| compound | symmetry | case | method | remark | result |
|---|---|---|---|---|---|
| bare rutile TiO2(110) | - | reaction N2H4 → NHNH2* + H* (dissociative adsorption), 1.15 nm² cell | rev-vdW-DF2//r2SCAN+rVV10 | r2SCAN+rVV10 missed its lab check on barriers; sensitive to the slab's thickness | ΔE‡ (from the adsorbed state) 0.59 eV; transition-state energy relative to the separated reactants -1.19 eV; backward reaction barrier 0.08 eV |
| polar o-phase (Pca21) HfO2 (111) film with 6 layers of metal ions and vacuum on both sides | - | polar axis c, with 1 × (OH⁻ added on the positive face and H⁺ added on the negative face), doped with 1 Si for Hf per 45 Å² cell, dopants in the middle layers | r2SCAN on r2SCAN+rVV10 geometries | not checked against measurements; sensitive to the arrangement of H; its sign can depend on which middle layer the dopants took | vacuum-level step change ΔΔE_vac (doped minus undoped, positive minus negative side of the polarisation) 0.34 eV |
| SiCl2N(CH3)2 on Si-terminated Mo5Si3(110) | - | - | r2SCAN+rVV10//rev-vdW-DF2 | the same calculation in rev-vdW-DF2 missed its lab check | formation energy relative to CH4(g), NH3(g), SiH4(g), HCl(g) and H2(g) -1.55 eV |
| Br in place of one Mo atom 1.7 Å below the Si-terminated hexagonal MoSi2(10-11) surface | - | Br relaxes off the site | rev-vdW-DF2 | this method missed its lab check on pure metals; a host atom moved far off its site; metastable, as a structure with a displaced host atom lies lower | substitutional formation energy E_f (μ_Br from gaseous HBr minus 1/2 H2, μ_Mo from bulk solid Mo) 1.45 eV |
| a-InGaZnO (In:Ga:Zn = 3:1:1) | - | In atom (with a share of the trapped electrons; neighbours O at 2.17, 2.18, 2.30 and 2.35 Å; nearest metal In at 2.87 Å; 4.0 Å from the defect) at interstitial H (charge -1; as a hydroxyl; nearest metals Ga at 2.4 Å, Ga at 2.4 Å, In at 3.0 Å, In at 3.0 Å and Zn at 3.3 Å) | r2SCAN ΔSCF | not checked against measurements; a learned potential made the glass; metals trap two of the electrons, and in HSE06 such forms are almost never as stable as charge +1; includes a lasting rearrangement of the glass; without the cell's charged background, about 0.2 eV higher per unit of positive charge | ΔBE(In 3d) relative to the In mean in the defect-free film -0.09 eV |
| Ta2C | P-3m1, no. 164 | Li diffusing by the vacancy mechanism, substitutional on the Ta site, paired with V_Ta | optB86b-vdW on r2SCAN geometries | the same calculation in r2SCAN missed its lab check | activation energy of diffusion at a fixed vacancy concentration 2.46 eV |
| amorphous Si40O70 cell representing SiOₓ at x = 1.75 | - | reaction Si-O + H2 → Si-H + H-O of one molecule with one Si-O bond, attack on Si bonded to 3 O and 1 Si, at one 1.65 Å bond chosen for a low-energy TS, the leaving O linking 2 Si at 135° | PBE0-D3(BJ) on r2SCAN+rVV10 geometries | barely checked against measurements; the glass is a bond-switching model; probably about 0.2 eV too low, to judge by coupled cluster on molecules | energy of the transition state with respect to the separated reactants (free molecule and glass) 1.86 eV; Ea (from the molecule's lowest state next to the bond) 1.99 eV |
| monoclinic HfO2 | P21/c, no. 14 | complex formed by F replacing O and La replacing Hf, charge 0, on the O site with 3 Hf at 2.04 to 2.14 Å, atom: O with 2 Hf at 1.98 to 2.09 Å and 1 La at 2.24 Å, 2.2 Å from the defect | DFT (r2SCAN) | - | ground-state partial charge on oxygen from Bader analysis -1.29 e; defect-induced change in the Bader charge on oxygen 0.00 e |
| bixbyite In2O3 | Ia-3, no. 206 | Ir replacing In, charge +3, spin 3/2, on the In site with 6 O at a mean 2.18 Å, about S6 symmetry, nucleus: In with 6 O at 2.09 to 2.38 Å, 3.4 Å from the atom with the most spin, mean of 6 alike | DD-PBE0 on HSE06 geometries | the sign means little, as η is near 1 | e²Qq/h of ¹¹⁵In 206 MHz |
| ordered Mg0.5Zn0.5Se | P-4m2, no. 115 | interstitial Cu atom, chemically ordered alloy, elemental reservoirs (Δμi = 0 for all species) | rev-vdW-DF2 with HSE06 band edges | a lower state may be missing; not checked against measurements | formation energy ΔEf with the Fermi level at the center of the bandgap 1.05 eV; defect charge state q (EF at midgap) 1 e |
| rhombohedral Bi2Se3 | R-3m, no. 166 | Zn replacing Bi | r2SCAN+rVV10 | - | Q_Bader(Zn), q = -1 0.79 e |
| a-InGaZnO (In:Ga:Zn = 2:1:1) | - | O atom (bonded to 1 In and 2 Ga; 3.66 Å from the defect) at an O vacancy with one H 3.7 Å away (charge -1; as H on metal; the missing O was bonded to 1 In, 1 Ga and 1 Zn; the metals nearest to the vacant site are In at 2.2 Å, In at 2.6 Å, Ga at 3.3 Å, Zn at 3.6 Å and Ga at 3.8 Å) | HSE06 on r2SCAN geometries | such values missed their lab check; a learned potential made the glass; it may ionize in a larger cell; metals trap two of the electrons, and in HSE06 such forms are almost never as stable as charge +1; includes a lasting rearrangement of the glass | oxygen-17 quadrupolar coupling C_Q 5.73 MHz |
| bare Ru(0001) | - | band of the wag of H bonded to Ru and Si (the higher in wavenumber of 2 such; one mode per cell) at the reacting site before the step SiH3* → SiH2* + H* (earlier: SiH4 dissociates at its bond to H), 1.0 nm² cell | DFT-PBEsol | such values missed their lab check in r2SCAN+rVV10; other bonds also changed, which the equation doesn't show | harmonic frequency 352 1/cm |
| TaN | P-6m2, no. 187 | Bi diffusing by the vacancy mechanism, substitutional on the Ta site, paired with V_Ta | PBEsol on r2SCAN geometries | not checked against measurements; a structure wasn't relaxed in its final electronic state; activation energies built on it missed their lab check | migration energy in the (001) plane 3.96 eV; upper bound on the migration barrier for three-dimensional diffusion 4.27 eV; highest saddle-point energy for solute jumps, relative to the most stable solute–vacancy pair 1.96 eV |
| wurtzite-type Al0.67Sc0.33N(0001) capacitor with Ti-terminated TiN(111) electrodes at zero bias | - | 8 cation planes thick, ordered alloy with zigzag chains of the rarer cation, rock-salt TiN strained to fit the film, abrupt single-domain model, with 1/3 H added for each outermost cation at its top interface, polarized away from the top interface | LDA on r2SCAN+rVV10 geometries | not checked against measurements; the electrode is strained by up to 5.6%; includes any change in the interface's reconstruction | H uptake energy of the interface relative to the stoichiometric interface and H2 at 0 K, uncorrected -0.46 eV per H added |
| Ga7AlAs8 | F-43m | Sr on Al's site, an ordered alloy | hybrid DFT (HSE06) | spin-orbit coupling matters here, and is left out; may be too deep; not checked against measurements | (0/1-) acceptor level above the valence band 0.43 eV; (0/1-) acceptor level below the conduction band 1.06 eV |